Simulation summary

[ωB97M-V/SMD//B3LYP-D4] wet-etch reaction in which aqueous HF2⁻ breaks the Si-Si bond of silicon modeled as a Si(SiH3)2(OH)-SiH3 cluster, no further explicit waters, etchant at 1 mol/L, associative path (remark: this method missed its lab check; with so few waters the separated reactants lie too high, so the etchant seems too reactive): gas-phase electronic term ΔE‡_gas of the Gibbs energy of activation at 25 °C = -105.2 kJ mol⁻¹, continuum solvation contribution to ΔG‡ at 25 °C = 127.3 kJ mol⁻¹, ZPE correction to the activation free energy at 25 °C = 1.8 kJ mol⁻¹, thermal enthalpy part of the Gibbs energy barrier at 25 °C = 1.4 kJ mol⁻¹, ΔG‡ − ΔH‡ at 25 °C (entropic term, −TΔS‡) = 34.9 kJ mol⁻¹
[B3LYP-D4/C-PCM] second transition state in the aqueous cleavage of the Si-H bond of Si(SiH3)3-H (a cluster model of silicon) by HO2⁻ (keeping its O-O bond), 3 further explicit waters, etchant at 1 mol/L, associative path; at this point: Si-H breaks and H transfer: Si–H(leaving group) distance = 1.975 angstrom, unsigned wavenumber of the imaginary mode = 987 cm^-1
[transition-state theory on rev-vdW-DF2//r2SCAN+rVV10] bare ruthenium(0001), bis(ethylcyclopentadienyl)ruthenium adsorbed on a full inhibitor layer of diethyl sulfide (bound by Et2S → C2H5S* + C2H5*; 2.5 per nm²), surface cell area 1.57 nm² (remark: not checked against measurements; with estimated vibrations): k_B T² d ln k_des/dT for molecular desorption at 250 °C = 0.60 eV, decadic logarithm of the molecular desorption rate constant in s⁻¹ at 150 °C = 11.1, decadic logarithm of the molecular desorption rate constant in s⁻¹ at 250 °C = 12.5
[B2GP-PLYP-D3(BJ)//ωB97X-D3(BJ)] dipolar dissociation (DD) channel e⁻ + Sc(OH)2 → [OH]⁻ + [Sc(OH)]⁺ + e⁻ (gas phase) (remark: not checked against measurements): thermochemical threshold E_th(0 K) = 9.77 eV
[ωB97X-D3(BJ)] gaseous RuOCl⁺, singlet, cation of: chlorooxoruthenium: Ru partial atomic charge (Hirshfeld) = 1.00 e, O partial atomic charge (Hirshfeld) = -0.03 e, Cl partial atomic charge (Hirshfeld) = 0.03 e
[HSE06+rVV10 on r2SCAN+rVV10 geometries] Cr adatom (single atom) on defect-free freestanding graphene (remark: not checked against measurements; assumes that the spin changes freely): through-plane migration barrier across the sheet from the landing site = 8.75 eV
[scalar-relativistic ωB97M-V] isolated Si⁰–Tc⁰ atom pair, zero of energy at infinitely separated atoms, lowest electronic state obtained (remark: not checked against measurements): E_int at R = 1.1 Å = 62.49 eV, E_int at R = 1.2 Å = 38.82 eV, E_int at R = 1.3 Å = 23.36 eV, E_int at R = 1.4 Å = 13.54 eV, E_int at R = 1.5 Å = 7.156 eV, E_int at R = 1.6 Å = 2.823 eV
[harmonic transition-state theory on rev-vdW-DF2] C2H4(ads) → CH2CH(ads) + H(ads) on the W(110) surface (remark: this method missed its lab check on barriers): log10(k_1/s⁻¹), forward step, T = 200 °C = 11.0, log10(k_1/s⁻¹), forward step, T = 300 °C = 11.4, log10(k_1/s⁻¹), forward step, T = 400 °C = 11.7, log10(k_rev/s⁻¹) at 300 °C, per site at unit coverages = 4.8, log10 of the reactive sticking coefficient at 300 °C = 0.0
[RPBE on r2SCAN geometries] rearranged form of amorphous SiO2 with F, one impact of a neutral 25 eV Ar atom, incident along the normal, on a line that passes 0.81 Å from F at the top and 1.47 Å from Si 1.3 Å below the top, slab at 0 K (remark: not checked against measurements; one trajectory, not a mean; a learned potential made the glass): net energy change of the relaxed slab plus any departed species at rest, relative to the pristine slab and the free projectile = 2.72 eV
[ωB97M-V//ωB97X-D3(BJ)] gas-phase dissociation AsH2(NEt2)⁻ → AsH2⁻ + NEt2 (remark: not checked against measurements; the ion is at best metastable): ΔE_diss(0 K) = 0.36 eV
[r2SCAN+rVV10] Si(100)-(2×1), with one F on each dimer atom, etch step (*Si)2(*SiF)SiF + HF(g) → (*Si)2SiF2 + *SiHF (HF breaking the Si-Si dimer bond; doped with As; As in place of a subsurface Si, two bonds from the site), 1.18 nm² cell (remark: a state is metallic, and so sensitive to the k-mesh): zero-point energy correction to the barrier relative to the adsorbed reactant = -0.07 eV, zero-point vibrational energy (ZPVE) contribution to the transition state energy relative to isolated reactants = -0.02 eV, zero-point energy term in the adsorption energy of the pre-reaction complex = 0.05 eV
[r2SCAN+rVV10] a-SiN:H ([H] = 20 at.%, cell composition Si44N62H26), reaction Si-H + H2S → Si-SH + H2 of one molecule with one Si-H bond, at one 1.47 Å bond picked as typical, with the attacked Si bonded to 1 H and 3 N, and the leaving H to 1 Si, at the transition state (remark: the glass is a bond-switching model; other bonds change too; leaves out any barrier to the bond's final parting): imaginary frequency (rest of the glass fixed) = 770 cm^-1, d(Si–H) between the attacked and leaving atoms = 1.63 angstrom, Si–S distance (attacked atom to the molecule's S) = 2.63 angstrom, separation between the incoming molecule's S and the transferred H = 1.72 angstrom, distance d between the departing hydrogen and the hydrogen being transferred = 0.95 angstrom
[PBE0-D3(BJ)//ωB97X-D3(BJ)] formation of the loosely bound complex GaCl2(OH2)⁻ and a free Cl atom by DEA to GaCl3(OH2) in the gas phase (remark: not checked against measurements): thermochemical threshold E_th(0 K) = 1.35 eV
[harmonic transition-state theory on rev-vdW-DF2] TaN(10-11) surface reaction CH2NH2* → CHNH2* + H* (ε phase, N-terminated slab) (remark: this method missed its lab check on barriers): log10(k_1/s⁻¹), forward step, T = 200 °C = 5.6, log10(k_1/s⁻¹), forward step, T = 300 °C = 6.8, log10(k_1/s⁻¹), forward step, T = 400 °C = 7.7, log10(k_rev/s⁻¹) at 300 °C, per site at unit coverages = 1.2
[DFT (r2SCAN)] ZnO, C_O, charge -1, Cs symmetry, local vibrational mode: the 2nd highest of 3, mainly a stretch of Zn-C (remark: may lie within the host's longitudinal optical band): proportion of the vibrational mode's kinetic energy localised on the carbon of the defect = 0.80, fraction of the mode's kinetic energy on a Zn atom 1.95 Å from the defect's C atom = 0.05, inclination to the c axis of the motion of the carbon atom in the defect = 15 °
[r2SCAN-D4/SMD//B3LYP-D4] Ge–H bond cleavage in Ge(OH)3-H by HF in aqueous solution, 3 extra explicit H2O, [etchant] = 1 M, associative pathway (remark: this method missed its lab check): ΔG of the reactant complex vs. separated reactants (25 °C) = 17.2 kJ mol⁻¹, first transition-state Gibbs energy referenced to infinitely separated reactants (germanium–fluorine bond formation and 2 hydrogen transfers, 25 °C) = 34.6 kJ mol⁻¹, Gibbs free energy of the intermediate (adduct) relative to the separated reactants at 25 °C = 30.0 kJ mol⁻¹, relative Gibbs energy of TS2 (Ge-H cleavage and H transfer, 25 °C, separated reactants = 0) = 98.8 kJ mol⁻¹, Gibbs free energy of the product complex relative to the separated reactants at 25 °C = -14.6 kJ mol⁻¹
[scalar-relativistic r2SCAN] isolated O⁰–Si⁰ atom pair, lowest state found, V(r)/(Z_1Z_2e²/4πε_0r) (remark: not checked against measurements): screening function at r = 0.35 Å = 0.171, screening function at r = 0.4 Å = 0.137, screening function at r = 0.45 Å = 0.112, screening function at r = 0.5 Å = 0.0924, screening function at r = 0.6 Å = 0.0660, screening function at r = 0.7 Å = 0.0493
[r2SCAN on HSE06 geometries] monoclinic HfO2 (No. 14), Mn_Hf, charge -1, spin 2, about C1 symmetry, nucleus: O with 3 Hf at 2.08 to 2.18 Å and 1 Mn at 2.26 Å, 2.26 Å from the atom with the most spin: ¹⁷O quadrupolar coupling constant C_Q = -0.94 MHz, net spin within the atom's Voronoi cell = 0.051 electrons
[PW6B95-D3(BJ)//ωB97X-D3(BJ)] gas-phase reaction Si(CH3)2(N(CH3)2)2 + Si(NH2)4 → Si(CH3)2(N(CH3)2)(NHSi(NH2)3) + HN(CH3)2, second reactant: a molecular model of an amino group; surface modeled: silicon nitride (remark: not checked against measurements): ΔH‡ (298 K, singlet path, vs. separated reactants) = 131.4 kJ mol⁻¹
[binary-encounter-Bethe (BEB) theory on Hartree-Fock orbitals with an ωB97M-V threshold] gaseous HfF(NMe2)2, name: bis(dimethylamido)fluorohafnium (remark: not checked against measurements; Hartree-Fock's electronic state may differ from DFT's): rate coefficient for ionization by electron impact (Maxwell–Boltzmann distribution, k_BT_e = 2 eV) = 1.4e-15 m³/s, rate coefficient for ionization by electron impact (Maxwell–Boltzmann distribution, k_BT_e = 3 eV) = 6.8e-15 m³/s, rate coefficient for ionization by electron impact (Maxwell–Boltzmann distribution, k_BT_e = 5 eV) = 3.2e-14 m³/s, rate coefficient for ionization by electron impact (Maxwell–Boltzmann distribution, k_BT_e = 10 eV) = 1.4e-13 m³/s
[DFT (r2SCAN)] Si-doped InAs (F-43m, 6.25% of In sites substituted, 1.1×10²¹ cm⁻³), ordered neutral dopants, r2SCAN+rVV10 lattice parameters of the pristine host, spin-orbit coupling neglected (remark: not checked against measurements): folding-corrected band slope dE/dk at the Fermi surface relative to the undoped band's = 0.96, unfolded-band spectral weight at k_F = 84 %, contribution of silicon orbitals to the band on the Fermi surface (FS) = 6.0 %, fraction of the band on the replaced host atom prior to doping, at the Fermi surface = 3.4 %
[LAK on r2SCAN geometries] non-crystalline In-Zn oxide of metal composition In:Zn = 1:5, O atom (bonded to 1 In and 3 Zn; 1.83 Å from the defect) at interstitial H (charge -1; as a hydroxyl; nearest metals Zn at 2.3 Å, Zn at 2.4 Å, Zn at 2.4 Å, Zn at 2.5 Å and In at 2.8 Å) (remark: such values missed their lab check; a learned potential made the glass; it may ionize in a larger cell; metals trap two of the electrons, and in HSE06 such forms are almost never as stable as charge +1): nuclear quadrupole coupling constant C_Q of ¹⁷O = 1.82 MHz
[HSE06 on r2SCAN geometries] amorphous phase of In-Ga-Zn-O with 1:2:1 cation stoichiometry, Ga atom (bonded to 4 O; 2.66 Å from the defect) at an O vacancy holding one H (charge -1; as H on metal; the missing O was bonded to 1 In and 2 Ga; nearest metals Ga at 1.9 Å, In at 2.5 Å, Ga at 2.7 Å, In at 3.0 Å and In at 3.6 Å) (remark: such values missed their lab check; a learned potential made the glass; metals trap two of the electrons, and in HSE06 such forms are almost never as stable as charge +1; includes a lasting rearrangement of the glass): ⁷¹Ga quadrupole coupling C_Q (eQV_zz/h) = -31.3 MHz
[PBEsol + non-self-consistent spin-orbit coupling on rescaled r2SCAN geometries] AlPt (No. 198), freestanding 1.13 nm (111) film, asymmetric slab of 16 atomic layers, Pt-terminated top surface cut 0.87 Å above the next Al layer: N(E_F) = 0.273 states/(eV atom)
[PBE0-D3(BJ)//ωB97X-D3(BJ)] gas-phase dissociative ionization e⁻ + InCl2(Me-amd) → InCl2 + Me-amd⁺ (rearranged) + 2 e⁻, Me-amd: N,N'-dimethylacetamidinato (remark: not checked against measurements): thermochemical threshold E_th(0 K) = 11.55 eV
[B3LYP-D4/C-PCM] the second transition state in the aqueous oxidation of the Si-H bond of Si(OH)3-H by HO2⁻, 3 further explicit waters, etchant at 1 mol/L, multistep oxidation; at this point: H-O forms, Si-H breaks, O-O breaks and H transfer: Si–H(leaving group) distance = 1.617 angstrom, unsigned wavenumber of the imaginary mode = 682 cm^-1
[rev-vdW-DF2] dissociation step P2* → 2P* on the Si-terminated t-WSi2(112) surface (remark: not checked against measurements; the surface itself rearranges): reaction energy at infinite separation of the adsorbed species = -0.29 eV
[RPBE//rev-vdW-DF2] SiH3OH(ads) → SiH2OH(ads) + H(ads) on the Mo(321) surface (remark: not checked against measurements): reaction energy at infinite separation of the adsorbed species = -1.04 eV
[DFT (r2SCAN)] MoSi2 (No. 139), C11b-type structure, fully relaxed shear deformation in the (010)[100] system (remark: past the first instability in r2SCAN): ΔV/V_0 at shear strain γ = 17.5% = 3.2 %, ΔV/V_0 at shear strain γ = 21% = 4.5 %, ΔV/V_0 at shear strain γ = 24.5% = 6.0 %, ΔV/V_0 at shear strain γ = 28% = 7.6 %, ΔV/V_0 at shear strain γ = 31.5% = 9.3 %, ΔV/V_0 at shear strain γ = 35% = 10.6 %
[DFT (r2SCAN)] Si3N4 (P63/m), β-Si3N4-type structure, in tension along [10-10], other stresses relaxed: volumetric strain at a tensile strain of 1% = 0.5 %, volumetric strain at a tensile strain of 2.5% = 1.2 %, volumetric strain at a tensile strain of 5% = 2.4 %, volumetric strain at a tensile strain of 7.5% = 3.7 %, volumetric strain at a tensile strain of 10% = 5.0 %, volumetric strain at a tensile strain of 12.5% = 6.4 %
[rev-vdW-DF2//r2SCAN+rVV10] O/Al(111) with 1.2 O atoms nm⁻² adsorbed on the originally clean surface, removal of one surface atom as AlO(g), 0.83 nm² supercell (remark: not checked against measurements; an upper bound): E_rem, lowest value among the sites found, any ligands sourced from the surface = 5.55 eV
[B3LYP-D4/C-PCM with no outer waters] aqueous [NbO(C6H4O2)(OH)2(H2O)]⁻, distorted octahedral, singlet, ligand bound by 2 phenolic O; ligand, in any protonation state: catecholate: r(O–H) for the most positive H = 0.970 angstrom, ZPVE = 365.5 kJ mol⁻¹, coordination number of Nb = 6